When interstitial H in HgRh2Se4 (space group Fd-3m) (in the growth that favours it most) is calculated with r2SCAN with HSE06 band edges, the formation energy with Fermi level at valence band top (charge +1) is 1.03 eV and the formation energy with Fermi level at valence band top (charge 0) is 1.97 eV.

We ran r2SCAN with HSE06 band edges on Mg on Be's site in BeTe (space group F-43m) (in the growth that favours it most) and found that its formation energy with Fermi level at valence band top (charge 0) is 0.73 eV.

When a sulfur-for-nitrogen substitution (SN) in Li(NH<sub>3</sub>)BH<sub>4</sub> (space group Pnma, orthorhombic) is calculated with HSE06, the transition level above valence band (+1/-1) is 3.91 eV and the transition level below conduction band (+1/-1) is 3.47 eV.

When the Ca<sub>2</sub>AlTaO<sub>6</sub>(010) surface (space group P2<sub>1</sub>/c, monoclinic) (top layer 2 O, then Ca, from the bulk band edges) is calculated with r2SCAN, the ionization potential is 7.18 eV.

When a magnesium monovacancy (VMg) in MgCd<sub>4</sub>Te<sub>5</sub> (space group R3m, rhombohedral) is calculated with r2SCAN+rVV10 with HSE06 band edges, the emission width at 300 K (electron capture at charge -1) is 0.36 eV.

We ran r2SCAN+U on a random substitutional alloy of Mn<sub>0.5</sub>Ni<sub>0.5</sub>WO<sub>4</sub> (space group P2/c, monoclinic) and found that its energy of formation is -2.09 eV per atom.

When the MoCo<sub>3</sub>Al<sub>2</sub>(103) surface (space group P4/mmm, tetragonal) (top layer MoCo<sub>3</sub>Al<sub>2</sub>, then MoCo<sub>3</sub>Al<sub>2</sub>) is calculated with r2SCAN, the outer atoms move out from slab middle (Co) is 0.01 Å, the outer atoms move out from slab middle (Al) is 0.07 Å and the outer atoms move out from slab middle (Mo) is -0.21 Å.

When the SrY<sub>2</sub>RhO<sub>6</sub>(001) surface (space group P2<sub>1</sub>/c, monoclinic) (top layer O, then O and SrRh, from the bulk band edges) is calculated with HSE06, the electron affinity is 2.52 eV.

When a germanium-for-zirconium substitution paired with a zirconium monovacancy (GeZr–VZr) in monoclinic ZrO<sub>2</sub> (space group P2<sub>1</sub>/c, monoclinic) is calculated with PBE0 (remark: the host may rearrange around Ge_Zr–v_Zr(-2); the host may rearrange around v_Zr(-2); v_Zr can rearrange into a lower defect), the binding energy (positive if they attract) (Ge_Zr(0) + v_Zr(-2) → Ge_Zr–v_Zr(-2)) is 0.98 eV.

We ran r2SCAN on the T-YTaO<sub>4</sub>(101) surface (space group I4<sub>1</sub>/a, tetragonal) (top layer O, then Y) and found that its outer atoms move out from slab middle (O) is 0.06 Å.

When a magnesium monovacancy (VMg) in MgZn<sub>4</sub>S<sub>5</sub> (space group P3m1, trigonal) (Wyckoff position 1a (0, 0, 0)) is calculated with HSE06, the transition level above valence band (+2/0) is 0.61 eV, the transition level below conduction band (+2/0) is 2.84 eV, the transition level above valence band (0/-1) is 0.99 eV, the transition level below conduction band (0/-1) is 2.46 eV, the transition level above valence band (-1/-2) is 1.17 eV and the transition level below conduction band (-1/-2) is 2.28 eV.

We ran r2SCAN with HSE06 band edges on a calcium-for-cesium substitution (CaCs) in Cs<sub>2</sub>SO<sub>4</sub> (space group Pnma, orthorhombic) (4c site at fractional coordinates (0.33, 0.25, 0.91), growth optimized for forming this defect) (remark: further charges may be stable) and found that its formation energy with Fermi level in mid gap is 1.14 eV.

We ran r2SCAN on the B2 ZrCo(111) surface (top layer half a plane of Zr, then Co) and found that its moment within spheres of topmost atoms (Co) is 1.12 μB.

When the (100) surface of Hf5N2 (space group C2/c) (ending in half a plane of Hf over Hf and N) is calculated with r2SCAN, the work function is 3.85 eV.

When Te vacancy in ZnBe3Te4 (space group P-43m) (in the growth that favours it most) is calculated with r2SCAN with HSE06 band edges (remark: further charges may be stable), the formation energy with Fermi level at valence band top (charge -4) is 12.86 eV.

When Ba2NiPt (space group R3m) is calculated with r2SCAN+rVV10, the layer thickness between outermost nuclei is 4.09 Å, the layer strain when freed is 0.3 %, the layer spacing in the crystal is 8.43 Å and the shortest contact between layers is 4.97 Å.